First-principles data

[HISS] normal Ge-O bond close to the Ge(001)/GeO2 interface, 1.4 Å into the amorphous GeO2 from interface 1, total charge 0, reaction: Ge-O + H2 → Ge-H + H-O (remark: one path at one site in one model; may include a change elsewhere in the stack; not checked against measurements): EIS relative to neutral site + H2(g) = 0.15 eV, energy of the transition state with respect to the neutral site plus free H2 = 1.81 eV, energy of the final state with respect to the neutral site plus free H2 = -0.15 eV
[r2SCAN+rVV10] regular Hf–O bond, near-interface, HfO2 on GaN(0001), 1.4 Å into the amorphous HfO2 from interface 1, the Ga face, (0001), of GaN against HfO2, total charge 0, reaction: among the atoms of Hf-O + H2, a step that breaks H-H and forms O-H, Hf-H and Hf-H (remark: one path at one site in one model; not checked against measurements): EIS relative to neutral site + H2(g) = 1.04 eV, energy of the final state with respect to the neutral site plus free H2 = 1.01 eV
[DFT-r2SCAN] O vacancy near the interface of orthorhombic HfO2(100) on amorphous SiO2, 1.8 Å into the orthorhombic HfO2 from interface 1, total charge 0, reaction: the O vacancy + H2 → 2 H on its cations (remark: one path at one site in one model; an end point may not be fully relaxed; not checked against measurements): EIS relative to neutral site + H2(g) = 0.07 eV
[r2SCAN+rVV10] a regular Si-O bond near the interface of SiO2 on the polar faces of Al0.25Ga0.75N, 1.4 Å into the amorphous SiO2 from interface 2, the N face, (000-1), of Al0.25Ga0.75N against SiO2, total charge 0, reaction: Si-O + H2 → Si-H + H-O (remark: one path at one site in one model; the bonds that change differ from those named; the reactants have a lower arrangement; not checked against measurements): EIS relative to neutral site + H2(g) = -0.08 eV